First-principles data

TiVS2 [P-3m1] by r2SCAN => modulus of rigidity 71 GPa, E-modulus 171 GPa
VMn₂C₂ [#63] by r2SCAN => enthalpy of formation -0.15 eV atom⁻¹